Within an independent-particle absorption spectrum (r2SCAN, shifted to HSE06's gap), CuBe2GaSe4 (I-4) is found to have a calculated absorption onset offset E_onset − E_g of 0.07 eV.
magnesium aluminate spinel (Fd-3m) (gap: HSE06, wavelength: 589, thickness: 500) was studied in an independent-particle absorption spectrum (r2SCAN, shifted to HSE06's gap), where its calculated absorption onset offset E_onset − E_g equals 0.01 eV, its n(589 nm) equals 1.68 and its 589 nm birefringence equals 0.000. In experiments on it, the refractive index is 1.72 (spinel, visible light).
Within an independent-particle absorption spectrum (r2SCAN+U, shifted to HSE06's gap), pseudobrookite cobalt dititanate (gap: HSE06, wavelength: 589, thickness: 500) is found to have a calculated absorption onset offset E_onset − E_g of 0.40 eV, a n(589 nm) of 2.30 and a 589 nm birefringence of 0.132.
Within an independent-particle absorption spectrum (r2SCAN, shifted to G0W0's gap), Ca3MoO6 (P21/c) is found to have a calculated absorption onset offset E_onset − E_g of 0.27 eV, a 589 nm birefringence of 0.039 and a n(589 nm) of 2.14.
NdCu3Ga4O12 (Im-3) was studied in r2SCAN+U (remark: 4f levels left out), where its calculated absorption onset offset E_onset − E_g equals 0.04 eV, its 589 nm birefringence equals 0.000 and its n(589 nm) equals 2.99.
Within an independent-particle absorption spectrum (r2SCAN+rVV10, shifted to HSE06's gap), BiCuP2Se6 (R-3) (gap: HSE06, wavelength: 589, thickness: 500) is found to have a calculated absorption onset offset E_onset − E_g of 0.29 eV, a n(589 nm) of 3.56 and a 589 nm birefringence of 0.697.
RbPbIO6 (P6_322) was studied in an independent-particle absorption spectrum (r2SCAN, shifted to HSE06's gap), where its calculated absorption onset offset E_onset − E_g equals 0.86 eV, its 589 nm birefringence equals 0.117 and its n(589 nm) equals 1.83.
Within an independent-particle absorption spectrum (r2SCAN+U, shifted to HSE06's gap), NiO (Fm-3m) (gap: HSE06, wavelength: 207, thickness: 500) is found to have a calculated absorption onset offset E_onset − E_g of 0.51 eV, a n(207 nm) of 1.94 and a 207 nm birefringence of 0.051. Measurements on it find a refractive index of 2.37 (at 670.8 nm) and a size of the birefringence of 0.003 (at 590 nm, thin layer, single antiferromagnetic domain below Néel temperature, optic axis [111], approximate).
NaCaMnO4 (Cmcm) was studied in r2SCAN+U, where its calculated absorption onset offset E_onset − E_g equals 0.15 eV, its 589 nm birefringence equals 0.170 and its n(589 nm) equals 2.24.
Within DFT-r2SCAN, tetragonal BaO2 (I4/mmm) (gap: own, wavelength: 589, thickness: 500) is found to have a calculated absorption onset offset E_onset − E_g of 1.56 eV, a calculated E_P at the smallest direct gap of 0.00 eV, a n(589 nm) of 1.86 and a 589 nm birefringence of 0.132. Experiment gives it a refractive index of 1.85 (at 589 nm, greatest principal value).
Within an independent-particle absorption spectrum (r2SCAN, shifted to HSE06's gap), Sr2YNbO6 (P21/c) is found to have a calculated absorption onset offset E_onset − E_g of 0.20 eV, a 589 nm birefringence of 0.010 and a n(589 nm) of 2.05.
cubic spinel zinc indate (gap: HSE06, wavelength: 589, thickness: 500) was studied in an independent-particle absorption spectrum (r2SCAN, shifted to HSE06's gap), where its calculated absorption onset offset E_onset − E_g equals 0.50 eV, its n(589 nm) equals 2.00 and its 589 nm birefringence equals 0.000.